Simulation summary

D022 TaGa3, +2.4% (001) biaxial strain, out-of-plane dimension fixed | DFT-r2SCAN | ρ0 × λ (∥ c): 38.66 10⁻¹⁶ Ω m² | total energy per atom referenced to zero strain: 19.37 meV atom⁻¹ | ⟨σ∥⟩ (tension positive): 7.772 GPa